Simulation summary

A surface Pt atom (bonded to H and 9 Pt; level with the adsorbate-free surface's top heavy atom; one of 2 alike) beside reacted SiHMe3 (split into C3H9Si (on Pt) and H (on Pt)) on adsorbate-free Pt(111) (surface coverage 0.94 nm⁻²) was studied in r2SCAN ΔSCF on r2SCAN+rVV10 geometries (remark: its lab check passed, but had no case like this; other products may be lower), where its Pt 4f7/2 binding energy (referenced to the Fermi level, calibrated to one measured line) equals 70.89 eV, its Pt 4f7/2 BE shift from the substrate signal equals -0.17 eV, its initial-state term of ΔEB(Pt 4f7/2) relative to the substrate line equals -0.40 eV and its final-state component of the Pt 4f7/2 CLS (referenced to the substrate line) equals 0.23 eV.